Simulation summary

PBEsol predicts that the (100) surface of RbTl2F7 (Cmmm) (10.3 Å film) has a calculated Eg (direct) of 2.262 eV.
PBEsol predicts that the (001) surface of BaCaSn (Pnma) (14.3 Å film) has a calculated Eg (direct) of 0.361 eV.
HSE06 predicts that ordered In0.75Al0.25N (R-3m, No. 166) has a calculated Eg (direct) of 1.959 eV.
HSE06 gives the (100) face of caesium silver bismuth chloride (I4/m, No. 87) (d_slab = 7.5 Å) a calculated Eg (direct) of 3.694 eV.